* a-HfO$_{2}$ with an OH site density of 6.7 sites/nm², reaction O-[C4H12NSi]* + HfCl4 → O-HfCl3* + [C4H12NSi]Cl at a full inhibitor layer of bis(dimethylamino)dimethylsilane (bound by SiMe2(NMe2)2 + H* → SiC4H12N* + C2H7N; 1.7 per nm²), less one molecule per cell,, 1.19 nm² cell, gas at 10 Pa: transition-state theory on optB88-vdW//r²SCAN+rVV10 (remark: not checked against measurements; from a constrained structure, not a true saddle; one patch of a glass that a learned potential made; other bonds change too; with estimated vibrations) log10 of the rate constant of the reaction from the adsorbed state in s⁻¹ (250 °C) -4.2
* a-Al$_{2}$O$_{3}$ on a-SiO$_{2}$, O vacancy (charge +2; 0.5 Å into the amorphous SiO2 from the interface; nearest its centre are Al at 2.1 Å, O at 2.5 Å and Si at 2.6 Å) in a stack: PBEsol on HSE06 geometries (remark: atoms' shifts narrowly missed their lab check; one small model of the interface) initial-state Al 2p binding-energy shift caused by the defect (one atom 2.1 Å from the defect's centre) 2.26 eV, initial-state O 1s binding-energy shift caused by the defect (one atom 2.5 Å from the defect's centre) 1.89 eV, initial-state Si 2p binding-energy shift caused by the defect (one atom 2.6 Å from the defect's centre) 1.92 eV, initial-state O 1s binding-energy shift caused by the defect (mean over 2 atoms 2.7 Å from the defect's centre, the 3rd highest in value of 3 sorts there) 1.56 eV, initial-state O 1s binding-energy shift caused by the defect (one atom 2.7 Å from the defect's centre, the 2nd highest in value of 3 sorts there) 1.67 eV, initial-state O 1s binding-energy shift caused by the defect (one atom 2.7 Å from the defect's centre, the highest in value of 3 sorts there) 1.80 eV
* WOCl$_{4}$ on an otherwise clean Ru(0001) surface, coverage 0.99 per nm², reacted: split into WOCl3 (on Ru) and Cl (on Ru), 1 W-Cl bond opened: vdW-DF2 (remark: the same calculation in r2SCAN+rVV10 missed its lab check) reactive adsorption energy from the gas (negative if exothermic) -3.23 eV
* an isolated pair of neutral Sb and Pt atoms, lowest electronic state found, spin-unrestricted: scalar-relativistic CCSD(T) (remark: unlike r2SCAN's) net number of unpaired spins (1.2 Å apart) 1
* the bcc Mo(110) / CsCl-type RhAl(110) junction, listed from the bottom up, matched at 4:2 surface cells, strained by up to 2.9%, close-packed rows parallel: PBEsol + Landauer transport (remark: the same calculation in r2SCAN missed its lab check on sharp joins of pure metals; an idealized interface) specific resistance 3.74 fΩ m², mean electron reflection probability (incident from the lower Mo) 85.3 %, mean electron reflection probability (incident from the upper RhAl) 54.2 %, Landauer conductance per area 0.1865 ×10¹⁵ S/m²
* MoO$_{2}$Cl$_{2}$* + H* → MoO$_{2}$Cl* + HCl* on Si-terminated Mo$_{5}$Si$_{3}$(110): rev-vdW-DF2 (remark: this method missed its lab check) activation barrier from the separately adsorbed reactants 1.61 eV
* amorphous In-Ga-Zn oxide (In:Ga:Zn = 2:2:1), O atom (bonded to 2 Ga and 1 Zn; 3.33 Å from the defect) at interstitial H (charge +1; as a hydroxyl; nearest metals Ga at 2.3 Å, Zn at 2.5 Å, Zn at 2.9 Å, In at 3.0 Å and In at 3.1 Å): DFT (r2SCAN) (remark: not checked against measurements; a learned potential made the glass; without the cell's charged background, about 0.2 eV higher per unit of positive charge; with the core hole its sign may differ) initial-state O 1s binding-energy shift (relative to its element's mean in the defect-free film) -0.48 eV, initial-state O 1s binding-energy shift (relative to the same atom without the defect) 0.26 eV
* tetragonal SrTiO3 in I4/mcm, vacancy of Sr, charge -1, spin 1/2, about C1 symmetry, nucleus: O with 2 Ti at 1.88 to 2.07 Å and 2 Sr at 2.65 to 2.71 Å, 2.74 Å from the atom with the most spin, mean of 2 alike: PBEsol on HSE06 geometries (remark: this charge is never the stable one; some of the distortion may be the host's own; the sign means little, as η is near 1) quadrupole coupling eQVzz/h of ¹⁷O -0.73 MHz
* elementary step CCCCHO* + O* → CCCCO* + OH* on Mo(110): harmonic transition-state theory on optB88-vdW//rev-vdW-DF2 (remark: the same calculation in rev-vdW-DF2 missed its lab check on barriers) log10 of the forward rate constant in s⁻¹ (200 °C, per site at unit coverages) -8.0, log10 of the forward rate constant in s⁻¹ (300 °C, per site at unit coverages) -4.3, log10 of the forward rate constant in s⁻¹ (400 °C, per site at unit coverages) -1.7, log10 of the backward rate constant in s⁻¹ (300 °C, per site at unit coverages) 7.9
* reaction Mo((CH3)3CNH)((CH3)3CN)(NH2)* + H* → Mo((CH3)3CN)(NH2)* + (CH3)3CNH2* on Mo/N-terminated β-Mo2N(001): rev-vdW-DF2 (remark: this method puts whole depositions too far uphill; the program warned about an electronic state) reaction energy (each species adsorbed separately) 0.16 eV
* amorphous mixed oxide of indium, gallium and zinc in the atomic proportions 1:1:4, O atom (bonded to 4 Zn; 3.19 Å from the defect) at an O vacancy (charge 0; the missing O was bonded to 2 Ga and 1 Zn; nearest metals Ga at 1.4 Å, Ga at 1.6 Å, Zn at 1.7 Å, Ga at 3.1 Å and Ga at 3.5 Å): DFT (r2SCAN) (remark: such values missed their lab check; a learned potential made the glass) quadrupole coupling C_Q of ¹⁷O -2.29 MHz, field-gradient asymmetry η 0.32
* MoSi2 in I4/mmm, Mo vacancy: LAK + defect scattering theory (remark: not checked against measurements; only the initial slope, as a whole at.% may add far less) residual resistivity in the dilute limit (averaged over directions) 75.3 μΩ cm per at.%